Calculated properties

Crystal  Case  Method  Remark  Result
initially bare Al(110), then modified (added O: 1.1 per nm²)  recoil ejection of O from the surface, kick along the outward normal to the O atom, which has 3 O-Al bonds to the surface and is outermost, 0.90 nm² cell at 0 K  r²SCAN molecular dynamics  this method missed its lab check on differences between elements' cohesive energies  minimum recoil energy for ejection 8.84 eV; threshold recoil energy normalized to the frozen-atom removal energy 1.25
H-terminated Si(111) (one H per surface Si) after addition of 5.2 HF per nm²  recoil ejection of F from the surface, topmost F, bonded to 1 surface Si atom, initial velocity along the outward normal, 1.15 nm² supercell, T = 0 K  r²SCAN molecular dynamics  this method missed its lab check on differences between elements' cohesive energies  minimum recoil energy for ejection 8.51 eV; threshold recoil energy normalized to the frozen-atom removal energy 1.26
non-crystalline HfO2 with F, in reconstructed form  recoil ejection of HfF from the surface, kick along the outward surface normal applied to HfF as a unit, 2 Hf-O and 3 Hf-F surface bonds, Hf 1.90 Å beneath the topmost atom, 1.19 nm² supercell, T = 0 K  r²SCAN molecular dynamics  not checked against measurements; a learned potential made the glass; the threshold for a recoil of one of its atoms alone could be quite different  recoil ejection threshold for Hf leaving as HfF3O 16.6 eV
pristine gold (100) surface  recoil ejection of Au from the surface, θ = 0° kick along the outward normal to the uppermost atom (Au, 8 Au-Au bonds), 1.35 nm² cell, 0 K  r²SCAN molecular dynamics  this method missed its lab check on differences between elements' cohesive energies  minimum recoil energy for ejection 4.34 eV; threshold recoil energy normalized to the frozen-atom removal energy 1.10
Si0.5Ge0.5(100)-(2×1), with one H on each dimer atom, then modified (added HF: 2.4 per nm²)  recoil ejection of SiH2 from the surface, kick along the outward normal to the group SiH2 as a whole, which has 2 Si-Ge bonds to the surface and whose Si lies 2.95 Å below the highest atom, 1.22 nm² cell at 0 K  r²SCAN molecular dynamics  not checked against measurements; the threshold for a recoil of one of its atoms alone could be quite different  minimum recoil energy for ejection 5.08 eV; threshold recoil energy normalized to the frozen-atom removal energy 1.07
fluorinated α-Al2O3(1-102) with 8.2 terminal F and 8.2 bridging F per nm²  recoil ejection of AlF3 from the surface, outward kick normal to the surface on all of AlF3 including shared ligands, 3 Al-O and 4 F-Al bonds to the surface, Al 1.57 Å below the highest atom, A = 1.22 nm², T = 0 K  r²SCAN molecular dynamics  not checked against measurements; may be off, as the trajectory didn't conserve energy well; the threshold for a recoil of one of its atoms alone could be quite different  minimum recoil energy for ejection 9.58 eV; threshold recoil energy normalized to the frozen-atom removal energy 0.84
fluorinated monoclinic ZrO2(-111) at a coverage of 18.0 F nm⁻²  recoil ejection of F from the surface, topmost F, bonded to 1 surface Zr atom, initial velocity along the outward normal, 1.33 nm² supercell, T = 0 K  r²SCAN molecular dynamics  not checked against measurements  minimum recoil energy for ejection 7.08 eV; threshold recoil energy normalized to the frozen-atom removal energy 1.07